monoclinic HfO2(001) on amorphous SiO2, added Al atom (bonded to 5 O at 1.77 to 2.00 Å; 1.0 Å into the monoclinic HfO2 from the interface) at an O vacancy with 2 Al in place of 2 Hf beside it (charge +2; 1.2 Å into the monoclinic HfO2 from the interface) in a stack / HSE06 ΔSCF (remark: atoms' shifts narrowly missed their lab check; one small model of the interface; atoms move off their sites) / core-level Al 2p binding energy (from the valence band maximum of monoclinic HfO2, calibrated to one measured line) 72.90 eV